Calculated properties

rhombohedral GeTe (11-20) on a rock-salt NdN (100) substrate
functional: r²SCAN+rVV10
interface separation energy: 0.833 J/m²
d$_{min}$ (film–substrate): 1.85 Å
interface dipole Δ: 1.71 eV

rhombohedral La$_4$Ti$_3$O$_{12}$ (01-12) grown on tetragonal MgF$_2$ (101)
functional: r²SCAN+rVV10 with HSE06 band edges
barrier height for holes going from the film to the substrate: 2.26 eV
barrier height for electrons going from the substrate to the film: -2.88 eV